1. BeMgSe2 [Cm, No. 8]: mBEEF (remark: doubtful: it includes the strain energy of another functional's geometry) enthalpy of formation -1.1 eV per atom
2. Ga6ZnCa [P4/mmm, No. 123]: r²SCAN+D3(BJ) (remark: doubtful: it includes the strain energy of another functional's geometry) enthalpy of formation -0.1 eV per atom
3. NiNdSi3 [I4mm, No. 107]: PBEsol enthalpy of formation -0.8 eV per atom
4. Li5RbO6 [Imm2, No. 44]: PBEsol enthalpy of formation -1.3 eV per atom